Calculated properties

The point defect Sn_As in zinc-blende InAs (F-43m) was studied in r2SCAN+rVV10, where its nearest-neighbor Sn-In distance (charge state 0) equals 2.72 Å and its off-center displacement of Sn (charge state 0) equals 0.04 Å.